formula & space group & functional & average volume of chromium atoms by Bader partitioning [Å^3] & average volume of palladium atoms by Bader partitioning [Å^3] & average volume of platinum atoms by Bader partitioning [Å^3] \\
\hline
PtPd6Cr2 & No. 69 & r2SCAN & 10.4 & 15.7 & 17.5 \\